Computed values

Cu1 Fe2 Rh1 in I4/mmm / r2SCAN+SOC / local orbital moment on Fe for spin quantisation along the c axis 0.062 μB / local orbital moment on Rh for spin quantisation along the c axis 0.056 μB / local orbital moment on Cu for spin quantisation along the c axis 0.006 μB / orbital moment of Fe for a-axis magnetisation 0.055 μB / orbital moment of Rh for a-axis magnetisation 0.053 μB / orbital moment of Cu for a-axis magnetisation 0.007 μB
La1 Ni4 Pt1 in Cmmm / r2SCAN+SOC / orbital moment of La for a-axis magnetisation -0.008 μB / local orbital moment on La for spin quantisation along the c axis -0.008 μB
Ca2 Lu1 O6 Ru1 in P21/c / r2SCAN+SOC / ruthenium orbital moment m_orb for the [1 0 0.45] spin direction -0.020 μB / μ_orb of Ru (spins ∥ [2 0 −3]) -0.020 μB
Fe1 Hf2 V3 in P63/mmc / r2SCAN+SOC / local orbital moment on V for spin quantisation along the c axis -0.017 μB / μ_orb of V (spins ∥ [120]) -0.039 μB / μ_orb of Fe (spins ∥ [120]) 0.033 μB
Cr2 Fe1 N1 O10 in C2/m / r2SCAN+SOC / iron orbital moment m_orb for the [0.98 0 1] spin direction 0.015 μB / orbital moment μL of Fe for b-axis magnetisation 0.013 μB
Cr1 Fe1 V4 in P4/mmm / r2SCAN+SOC / local orbital moment on Fe for spin quantisation along the c axis 0.033 μB / orbital moment of Fe for a-axis magnetisation 0.033 μB
Co1 Ir4 La2 P3 in P-4m2 / r2SCAN+SOC / local orbital moment on La for spin quantisation along the c axis -0.008 μB / orbital moment of La for a-axis magnetisation -0.004 μB / orbital moment of Co for a-axis magnetisation 0.071 μB
Co2 Mn1 Pt8 in C2/m / r2SCAN+SOC / manganese orbital moment m_orb for the [0.38 0 1] spin direction 0.040 μB / cobalt orbital moment m_orb for the [0.38 0 1] spin direction 0.078 μB / manganese orbital moment m_orb for the [−0.55 0 1] spin direction 0.027 μB / cobalt orbital moment m_orb for the [−0.55 0 1] spin direction 0.048 μB
Fe3RhPd2 in Cmmm / r2SCAN+SOC / local orbital moment on Rh for spin quantisation along the c axis 0.059 μB / local orbital moment on Pd for spin quantisation along the c axis 0.033 μB / orbital moment μL of Rh for b-axis magnetisation 0.056 μB / orbital moment μL of Pd for b-axis magnetisation 0.035 μB
Fe1 La6 Te2 in P-62m / r2SCAN+SOC / μ_orb of Fe (spins ∥ [120]) 0.050 μB
FeNiAs4 in P2/m / r2SCAN+SOC / iron orbital moment m_orb for the [0.18 0 1] spin direction 0.024 μB / orbital moment μL of Fe for b-axis magnetisation 0.017 μB
Cr1 Ga2 Pt4 Sc1 in P4/mmm / r2SCAN+SOC / local orbital moment on Cr for spin quantisation along the c axis 0.063 μB / local orbital moment on Pt for spin quantisation along the c axis 0.009 μB / orbital moment of Cr for a-axis magnetisation 0.031 μB
Gd1 H1 S1 in P-6m2 / r2SCAN+SOC / local orbital moment on Gd for spin quantisation along the c axis 0.012 μB / orbital moment of Gd for a-axis magnetisation 0.011 μB
Mn1 Si1 Zr1 in P-62m / r2SCAN+SOC / local orbital moment on Zr for spin quantisation along the c axis -0.014 μB / local orbital moment on Mn for spin quantisation along the c axis 0.010 μB / orbital moment of Zr for a-axis magnetisation -0.013 μB / orbital moment of Mn for a-axis magnetisation 0.010 μB
Ge3 La2 Mn1 in Pmm2 / r2SCAN+SOC / orbital moment of Mn for a-axis magnetisation 0.015 μB / orbital moment μL of Mn for b-axis magnetisation 0.003 μB
ZrMnGe2 in P4/nmm / r2SCAN+SOC / local orbital moment on Mn for spin quantisation along the c axis 0.014 μB / orbital moment of Mn for a-axis magnetisation 0.015 μB
antifluorite K2ReCl6 in Fm-3m / r2SCAN+SOC / local orbital moment on Re for spin quantisation along the c axis -0.108 μB / local orbital moment on Cl for spin quantisation along the c axis 0.010 μB / μ_orb of Re (spins ∥ [110]) -0.110 μB / μ_orb of Cl (spins ∥ [110]) 0.010 μB
Ni2 Pd8 Zn1 in C2/m / r2SCAN+SOC / nickel orbital moment m_orb for the [0.06 0 1] spin direction 0.082 μB
Ru3 Si1 Y2 in R-3m / r2SCAN+SOC / local orbital moment on Ru for spin quantisation along the c axis 0.058 μB / orbital moment of Ru for a-axis magnetisation 0.046 μB
Au1 Co1 La2 N1 in P4/mmm / r2SCAN+SOC / orbital moment of La for a-axis magnetisation -0.011 μB / orbital moment of N for a-axis magnetisation 0.002 μB / orbital moment μL of La for b-axis magnetisation -0.017 μB / orbital moment μL of N for b-axis magnetisation 0.002 μB
Al1 C1 Cr1 V1 in P-3m1 / r2SCAN+SOC / chromium orbital moment m_orb for the [0.50 1 0.31] spin direction -0.006 μB / chromium orbital moment m_orb for the [0.50 1 −0.12] spin direction 0.006 μB
Cr2 Ni1 Ru1 in P4/mmm / r2SCAN+SOC / local orbital moment on Cr for spin quantisation along the c axis -0.007 μB / orbital moment of Cr for a-axis magnetisation -0.004 μB
Fe5 Mn1 in Amm2 / r2SCAN+SOC / orbital moment of Mn for a-axis magnetisation 0.002 μB / local orbital moment on Mn for spin quantisation along the c axis 0.001 μB
Bi2 Fe1 Nb4 in I4/mcm / r2SCAN+SOC / μ_orb of Fe (spins ∥ [110]) 0.065 μB